compound; space group; theory; elastic modulus C44 [GPa]; VRH Poisson's ratio; aggregate compressional wave velocity VP [km/s]; vt (polycrystal) [km/s]; Debye temperature from elastic constants [K]
Zn₃Lu₄Ga; P4/mmm; PET-OMAD-S (machine-learned potential); 51.52; 0.294; 3.510; 1.895; 231.3
Lu₃TiSn₂N₂; P3m1; PET-OMat-S (machine-learned potential); 72.44; 0.236; 4.486; 2.638; 332.4